low-density amorphous InGaZnO4 (5.24 g/cm³), O atom (neighbours In at 2.11 Å (which has 4 O), In at 2.14 Å (4 O), In at 2.20 Å (5 O), In at 2.32 Å (6 O); 3.58 Å from the defect) at an O vacancy holding one H (charge 0; as H on metal; the missing O was bonded to 2 In and 1 Zn; nearest metals In at 1.8 Å, In at 1.9 Å, Zn at 2.2 Å, Zn at 2.5 Å and In at 3.5 Å); DFT (r2SCAN) (remark: a learned potential made the glass; this form is never the stable one in HSE06); s contribution to the local spin moment in the PAW sphere 0.004 electrons; p-orbital spin population in the atom's PAW sphere 0.040 electrons
α-cristobalite SiO2(101) surface with 4.9 single silanol groups per nm², O atom (in a molecule with no bond to the surface; bonded to C; accepting 2 H bonds from O) of intact adsorbed MeCHO, adsorbate coverage of 0.61 per nm²; r²SCAN on r²SCAN+rVV10 geometries (remark: at best metastable, as a reacted form is lower; less sure, as electrons probably drifted into a level that the hole pulls down); Bader atomic charge q(O) in the core-hole final state, hole charge counted -0.69 e; increase in the adsorbate's Bader electron population with the core hole (an overestimate of the charge transfer) 0.15